Calculated properties

1. C5H8N4O2 in Pca21: r²SCAN+rVV10 valence-band separation Ev1 − Ev2 0.00 eV
2. Cs2RbK(TeO3)2 in P-3m1: DFT (r2SCAN) valence-band separation Ev1 − Ev2 0.00 eV
3. C5H4ClN3O2 in Pnma: r²SCAN+rVV10 valence-band separation Ev1 − Ev2 0.00 eV
4. LaNdS2F2 in P4mm: DFT (r2SCAN) valence-band separation Ev1 − Ev2 0.00 eV
5. Ca4NH5 in Immm: DFT (r2SCAN) valence-band separation Ev1 − Ev2 0.00 eV
6. Cu2MgI4 in P-42m: r²SCAN+rVV10 valence-band separation Ev1 − Ev2 0.00 eV
7. tetragonal BiOI in P4/nmm: r²SCAN+rVV10 valence-band separation Ev1 − Ev2 0.00 eV
8. chalcopyrite magnesium silicon arsenide: DFT (r2SCAN) valence-band separation Ev1 − Ev2 0.21 eV
9. RbLiSnSe3 in P21/m: r²SCAN+rVV10 valence-band separation Ev1 − Ev2 0.24 eV
10. Cs5NbS4Br2 in Amm2: r²SCAN+rVV10 valence-band separation Ev1 − Ev2 0.00 eV
11. Na2SrPbF6 in R3: DFT (r2SCAN) valence-band separation Ev1 − Ev2 1.48 eV
12. RbPrHgSe3 in Cmcm: r²SCAN+rVV10 valence-band separation Ev1 − Ev2 0.01 eV
13. C18H15NO4 in P-1: r²SCAN+rVV10 valence-band separation Ev1 − Ev2 0.09 eV
14. Ba2CaV2O8 in R-3m: DFT (r2SCAN) valence-band separation Ev1 − Ev2 0.00 eV
15. Ba7Pd(BO3)6 in R-3: DFT (r2SCAN) valence-band separation Ev1 − Ev2 0.00 eV
16. Rb3Y2BiSe6 in C2/m: r²SCAN+rVV10 valence-band separation Ev1 − Ev2 0.11 eV
17. TlBe2(BO3)F2 in R32: DFT (r2SCAN) valence-band separation Ev1 − Ev2 0.82 eV
18. Na3AgS2 in Ibam: DFT (r2SCAN) valence-band separation Ev1 − Ev2 0.03 eV
19. KCu2InCl6 in R-3: r²SCAN+rVV10 valence-band separation Ev1 − Ev2 0.00 eV
20. Zn2PdF8 in C2/m: DFT (r2SCAN) valence-band separation Ev1 − Ev2 0.19 eV
21. RbTeSe in C2: r²SCAN+rVV10 valence-band separation Ev1 − Ev2 0.15 eV
22. NH4(HF)3F in R3c: r²SCAN+rVV10 valence-band separation Ev1 − Ev2 0.00 eV
23. K3Ho2ErSe6 in C2/m: r²SCAN+rVV10 valence-band separation Ev1 − Ev2 0.00 eV
24. DyCuW2O8 in P-1: DFT (r2SCAN) valence-band separation Ev1 − Ev2 0.59 eV
25. ZnBe2Te3 in Cc: DFT (r2SCAN) valence-band separation Ev1 − Ev2 0.00 eV
26. Na3Pr2TmSe6 in C2/m: r²SCAN+rVV10 valence-band separation Ev1 − Ev2 0.00 eV
27. C4H5IN4O2 in P-1: r²SCAN+rVV10 valence-band separation Ev1 − Ev2 0.02 eV
28. Sc2Pd2BiSb in Pm: DFT (r2SCAN) valence-band separation Ev1 − Ev2 0.00 eV
29. C8H5NO2 in P-1: r²SCAN+rVV10 valence-band separation Ev1 − Ev2 0.06 eV
30. Hf2Pd2GaBi in I-42d: DFT (r2SCAN) valence-band separation Ev1 − Ev2 0.00 eV
31. SrNi2S4 in P21/m: DFT (r2SCAN) valence-band separation Ev1 − Ev2 0.00 eV
32. Ag2ClF in Cmce: DFT (r2SCAN) valence-band separation Ev1 − Ev2 0.00 eV